Formula, Case, Theory, Remark, Result
added oxygen atom in amorphous Ta4N, "in one cell, at the most stable site, with nearby atoms Ta 2.10, Ta 2.11, Ta 2.15, Ta 2.25, Ta 2.60 Å away, without zero-point energy", r2SCAN meta-GGA, not checked against measurements; a learned potential made the glass, ΔE_sol per atom from triplet O2(g) at the lowest-energy site -4.34 eV
added oxygen atom in amorphous Ta75Si25, "in one cell, at the most stable site, with nearby atoms Ta 2.07, Ta 2.11, Ta 2.12, Ta 2.14, Ta 2.15 Å away, without zero-point energy", RPBE on rescaled r2SCAN geometries, not checked against measurements; a learned potential made the glass, ΔE_sol per atom from triplet O2(g) at the lowest-energy site -3.27 eV
an extra H atom in amorphous Ir45Ta55, "in one cell, at the most stable site, with nearby atoms Ta 1.95, Ta 1.95, Ta 1.98 Å away, without zero-point energy", PBEsol on rescaled r2SCAN geometries, the same calculation in r2SCAN missed its lab check on diffusion barriers; a learned potential made the glass, energy of solution per solute atom at the most favorable site with respect to gas-phase H2 -0.67 eV
an extra F atom in amorphous Ti35Al15N50, "mean over cells, without zero-point energy", RPBE on rescaled r2SCAN geometries, "not checked against measurements; a most stable site has a host atom moved to another place, and a lower one may have been missed; a learned potential made the glass", energy of solution per solute atom at the most favorable site with respect to gas-phase F2 -4.29 eV
added fluorine atom in amorphous Ta2N, "in one cell, at the most stable site, with nearby atoms Ta 2.21, Ta 2.32, Ta 2.71, Ta 2.78 Å away, without zero-point energy", RPBE on rescaled r2SCAN geometries, "not checked against measurements; a most stable site has a host atom moved to another place, and a lower one may have been missed; a learned potential made the glass", energy of solution per solute atom at the most favorable site with respect to gas-phase F2 -3.26 eV
added boron atom in amorphous MoN, "mean over cells, without zero-point energy", RPBE on rescaled r2SCAN geometries, not checked against measurements; a learned potential made the glass, "solution energy at the most stable site (per atom, from α-rhombohedral B) -0.59 eV"
added oxygen atom in amorphous TaC, "in one cell, at the most stable site, with nearby atoms Ta 1.98, Ta 2.12, Ta 2.25 Å away, without zero-point energy", RPBE on rescaled r2SCAN geometries, "not checked against measurements; the glass itself settled at a site, which makes this unsure; a most stable site has a host atom moved to another place, and a lower one may have been missed; a learned potential made the glass", ΔE_sol per atom from triplet O2(g) at the lowest-energy site -3.63 eV
added hydrogen atom in amorphous WN, "in one cell, at the most stable site, with nearby atoms N 1.03, N 2.33, N 2.40 Å away, without zero-point energy", PBEsol on rescaled r2SCAN geometries, not checked against measurements; a learned potential made the glass, energy of solution per solute atom at the most favorable site with respect to gas-phase H2 -0.45 eV
added nitrogen atom in amorphous Ti37Al27C36, "mean over cells, without zero-point energy", PBEsol on rescaled r2SCAN geometries, "not checked against measurements; the glass itself settled at a site, which makes this unsure; a learned potential made the glass", energy of solution per solute atom at the most favorable site with respect to gas-phase N2 -2.24 eV
an extra O atom in amorphous W4N, "in one cell, at the most stable site, with nearby atoms W 2.01, W 2.02, W 2.07, W 2.10 Å away, without zero-point energy", PBEsol on rescaled r2SCAN geometries, not checked against measurements; a learned potential made the glass, ΔE_sol per atom from triplet O2(g) at the lowest-energy site -2.49 eV
an extra O atom in amorphous W2C, "in one cell, at the most stable site, with nearby atoms W 2.12, W 2.17, W 2.18, W 2.18, W 2.23 Å away, without zero-point energy", RPBE on rescaled r2SCAN geometries, not checked against measurements; a learned potential made the glass, ΔE_sol per atom from triplet O2(g) at the lowest-energy site -1.77 eV
added fluorine atom in amorphous W2N, "in one cell, at the most stable site, with nearby atoms W 2.15, W 2.19, W 2.37 Å away, without zero-point energy", PBEsol on rescaled r2SCAN geometries, "not checked against measurements; the glass itself settled at a site, which makes this unsure; a learned potential made the glass", energy of solution per solute atom at the most favorable site with respect to gas-phase F2 -2.74 eV
added nitrogen atom in amorphous Ta2N, "in one cell, at the most stable site, with nearby atoms Ta 2.14, Ta 2.14, Ta 2.15, Ta 2.19, Ta 2.20, Ta 2.48 Å away, without zero-point energy", PBEsol on rescaled r2SCAN geometries, not checked against measurements; a learned potential made the glass, energy of solution per solute atom at the most favorable site with respect to gas-phase N2 -2.34 eV
added chlorine atom in amorphous Ti42Si8N50, "in one cell, at the most stable site, with nearby atoms Ti 2.44, Ti 2.55, Ti 2.62, Ti 2.75 Å away, without zero-point energy", RPBE on rescaled r2SCAN geometries, "not checked against measurements; a site's energy may be too low, if the glass itself settled; a most stable site has a host atom moved to another place, and a lower one may have been missed; a learned potential made the glass", energy of solution per solute atom at the most favorable site with respect to gas-phase Cl2 -1.51 eV